Calculated properties

| compound | symmetry | system | theory | remark | result |
|---|---|---|---|---|---|
| NaCuBi2O2S2 | P-4m2 | - | rev-vdW-DF2 | - | Im(ñ) at 193 nm 1.985 |
| BCuSSe | Cc, #9 | - | GGA-PBEsol | doubtful | mean clamped-ion dielectric constant 9.293; long-wavelength index of refraction (isotropic average) 3.048 |
| Na2LiCa6N3Se3 | C2/m | - | GGA-PBEsol | - | calculated Eg 0.66 eV |
| Br₄CrLi₂ | C2/m, #12 | (010)-plane biaxial strain: +0.8% | GGA-PBEsol | - | effective mass of electrons 1.13 m₀ |
| Al₆AsBi₂Ti₁₅ | Fmmm, #69 | - | GGA-PBEsol | - | compression modulus 122 GPa |
| NNi₈ | Fm-3m, #225 | moments aligned ferromagnetically | vdW-DF-cx | - | D(E) averaged from about 0.2 eV below to about 0.2 eV above EF 1.422 states/eV per atom; spin polarization near the Fermi level -40.50 %; maximum local spin moment 0.593 μB |
| Mg2AgAlS4 | Aem2 | - | PET-MAD-S 1.6 (machine-learned potential) | - | arithmetic mean of the Voigt and Reuss shear moduli 19.63 GPa; modulus of elasticity (Hill average) 53.28 GPa; highest zone-center phonon frequency of the computed cell 463.2 1/cm; total-energy difference E − E(ordered I-42m) 25.80 meV atom⁻¹; Poisson's ratio νH in the Hill approximation 0.357; polycrystalline longitudinal sound velocity 5.488 km/s |
| AgSbSr | P-6m2, #187 | - | vdW-DF3-opt2 | - | formation enthalpy -0.76 eV per atom |
| CaPb2S3 | I4/mmm | - | PBE0 | - | calculated minimum direct energy gap 2.247 eV |
| palmierite-type Ba₃Nb₂O₈ | R-3m, #166 | (0001)-plane biaxial strain: -1% | GGA-PBEsol | - | effective mass of electrons 0.43 m₀ |
| BaPb₂SrTe₄ | P2/m, #10 | - | LDA | - | calculated minimum direct energy gap 1.410 eV |
| Au₃Co₃Mn₂ | Pmmm, #47 | - | GGA-PBEsol | - | net spin moment 1.47 Bohr magnetons per atom |
| Ag₂S₃ | Fdd2, #43 | - | GGA-PBEsol | - | Debye characteristic temperature from elastic data 153.4 K |
| Cl₆GeSr | Fm-3m, #225 | - | rev-vdW-DF2 | - | lowest zone-centre optic mode frequency (negative when imaginary) -57.74 1/cm |
| Ca₂O₃Zn | Immm, #71 | - | HSE | - | calculated minimum direct energy gap 4.667 eV; arithmetic mean of the Voigt and Reuss shear moduli 45.33 GPa; modulus of elasticity (Hill average) 121.8 GPa; Poisson's ratio νH in the Hill approximation 0.343; polycrystalline longitudinal sound velocity 6.629 km/s; S-wave velocity of the polycrystalline material 3.239 km/s |
| CNPt₄Zr₄ | C2/m, #12 | - | HSE12s | - | D(E) averaged from about 0.2 eV below to about 0.2 eV above EF 0.556 states/eV per atom |